Calculated properties

r2SCAN+rVV10 predicts that monoclinic H2Pb2SOI2 (Cm) has a mean O NN distance of 0.971 Å and a mean S NN distance of 1.348 Å.
r²SCAN gives monoclinic NaLa2TaS3O3 (Pc) a mean O NN distance of 1.975 Å and a mean S NN distance of 2.477 Å.